Simulation summary

Q: What does PET-OMAD-S (machine-learned potential) give for MoTaNb6 in Cmcm?
A: The formation energy from the elements is -0.02 eV/atom.

Task: estimate the rMS-RPBEl result for AlAuSc in P-62c (remark: doubtful: it includes the strain energy of another functional's geometry).
Answer: formation energy from the elements -0.87 eV/atom

Task: estimate the PBEsol result for indium monosulfide (InS) in I4/mcm.
Answer: formation energy from the elements -0.45 eV/atom
In experiments on InS (Pnnm), the formation enthalpy is -133.9 kJ/mol (298 K).

Task: estimate the vdW-DF2 result for Fe3Ru6Ti2HfC3 in C2/m (remark: doubtful: it includes the strain energy of another functional's geometry).
Answer: formation energy from the elements -0.17 eV/atom

Task: estimate the r2SCAN result for InAl2P3 in Cc.
Answer: formation energy from the elements -0.62 eV/atom

Q: What does GAM give for AlCu2Ag in Pmmn (remark: doubtful: it includes the strain energy of another functional's geometry)?
A: The formation energy from the elements is 0.00 eV/atom.

Task: estimate the LDA result for Hg8Cd2S5Se5 in Cm (remark: doubtful: it includes the strain energy of another functional's geometry).
Answer: formation energy from the elements -0.27 eV/atom

Task: estimate the MACE-MPA-0 (machine-learned potential) result for Ga3Co4Cr in P4/mmm.
Answer: formation energy from the elements -0.18 eV/atom

Task: estimate the LDA result for Y5P4S in I4/m (remark: doubtful: it includes the strain energy of another functional's geometry).
Answer: formation energy from the elements -1.86 eV/atom

Q: What does rev-vdW-DF2 give for Pd4Ge in Cmmm (remark: doubtful: it includes the strain energy of another functional's geometry)?
A: The formation energy from the elements is -0.26 eV/atom.

Task: estimate the HSE06 result for Cu2ScMg in Fm-3m (remark: doubtful: it includes the strain energy of another functional's geometry).
Answer: formation energy from the elements -0.20 eV/atom

Task: estimate the HSE06 result for ZnLi3Co8Ge4 in I4/mmm (remark: doubtful: it includes the strain energy of another functional's geometry).
Answer: formation energy from the elements 0.21 eV/atom

Task: estimate the PET-OMat-S (machine-learned potential) result for SnCd4S4Se in R3m.
Answer: formation energy from the elements -0.48 eV/atom

Q: What does MS2 give for U2SO3Cl4 in R3m (remark: doubtful: it includes the strain energy of another functional's geometry)?
A: The formation energy from the elements is -1.94 eV/atom.

Task: estimate the HSE06 result for V3Ba2O9 in P21.
Answer: formation energy from the elements -2.85 eV/atom

Q: What does PET-OMat-S (machine-learned potential) give for PtNi3Ta8 in P422?
A: The formation energy from the elements is -0.29 eV/atom.

Q: What does rVV10 give for Ni2NbTe2Se in P21/m?
A: The formation energy from the elements is -0.36 eV/atom.

Task: estimate the r2SCAN result for Pb8Sc3Zr5 in Cm.
Answer: formation energy from the elements -0.30 eV/atom

Task: estimate the r2SCAN result for Co5MoTi6 in Immm (remark: doubtful).
Answer: formation energy from the elements -0.37 eV/atom

Task: estimate the LDA result for ZnAl2Ir6Nb3Ca3 in F222 (remark: doubtful: it includes the strain energy of another functional's geometry).
Answer: formation energy from the elements -0.51 eV/atom

Q: What does PET-OMAD-S (machine-learned potential) give for Mg5SrSeS5 in P1?
A: The formation energy from the elements is -1.53 eV/atom.

Q: What does MACE-MPA-0 (machine-learned potential) give for Zn7S3Te3Se in Cm?
A: The formation energy from the elements is -0.62 eV/atom.

Q: What does rMS-RPBEl give for an ultrathin sheet of SnV2ZrSe8 in C2 (1 ML) (remark: doubtful: it includes the strain energy of another functional's geometry)?
A: The formation energy from the elements is -0.69 eV/atom.

Task: estimate the HSE06 result for NbV2Cr21 in C2/m (remark: doubtful: the reference from which the result counts may be unsound).
Answer: formation energy from the elements 0.90 eV/atom